First-principles data

La$_2$GeBr$_2$ (P-3m1), at the lattice parameters of La$_2$SiBr$_2$ by HSE06+D3(BJ) -> calculated lowest direct band-gap energy E$_{dir}$ 0.721 eV
MnCr2Co3 (C2/m) by DFT (PBEsol) -> θ$_D$ from elastic constants 649.2 K
Zr8MnNi (C2/m), -0.75% uniaxial strain along [010] by DFT (PBEsol) -> volume per atom 19.5 Å3/atom
Mo$_2$GaC MAX phase (P6$_3$/mmc), -2.4% axial strain in the [0001] direction by DFT (PBEsol) -> N(E) within ~0.2 eV of E$_F$ 0.556 states/eV per atom, strain energy 3.309 meV/atom, stress along the uniaxial loading direction (positive for tension) -3.720 GPa
Sc$_3$CoAg$_2$ (Cmmm), biaxially strained by +2.4% in the (001) plane by hybrid DFT (HSE06) -> calculated band gap 0.00 eV
MgGa$_2$Se$_4$ (P-42m), at the lattice parameters of MgIn$_2$Se$_4$ by DFT (r2SCAN) -> electron effective mass m* 0.16 m₀
MgAgZn$_2$Se$_4$ (P1) by r²SCAN+SOC (remark: doubtful: it includes the strain energy of another functional's geometry) -> ΔE vs. I-42m order -7.829 meV/atom
VPt5Ag2 (I4/mmm) by DFT (PBEsol) -> bulk modulus B$_0$ 221 GPa
K$_2$LiGaF$_6$ (Fm-3m) by PBEsol+D3(BJ) -> electron effective mass m* 0.64 m₀
C$_7$H$_7$NO$_3$Se (P-1) by HSE06+D3 -> volume per atom 10.3 Å3/atom
LiScTaCoCu$_2$Al$_3$ (Pm) by optB86b-vdW -> N(E) within ~0.2 eV of E$_F$ 0.726 states/eV per atom
NaP$_3$ (C2/m) by r²SCANh -> calculated lowest direct band-gap energy E$_{dir}$ 1.097 eV, optical transition energy (median) 1.965 eV
Fe$_3$RuNi$_8$ (C2/m) by MACE-MPA-0 (machine-learned potential) -> formation energy from the elements -0.03 eV/atom
LuZn2SbO6 (R3) by DFT (r2SCAN) -> electron effective mass m* 0.29 m₀
Nb2MnRu3 (P4/mmm) by WC (remark: not the ground state) -> formation energy from the elements -0.14 eV/atom
AsS (P6$_3$mc) by SCAN+rVV10 -> N(E) within ~0.2 eV of E$_F$ 0.735 states/eV per atom, ⟨v$_F$⟩ 4.144 10⁵ m/s, E − E(C2/c) 578.3 meV/atom